First-principles data

[r²SCAN+rVV10] Ge2Bi2Se5 (Cm), (010) facet, 11.5 Å thick (remark: doubtful: it includes the strain energy of another functional's geometry): surface energy γ = 0.3 J/m^2
[PET-OMat-S (machine-learned potential)] D019 Ti3Sn (P6_3/mmc), (10-10) facet, 10.1 Å thick: surface energy γ = 1.4 J/m^2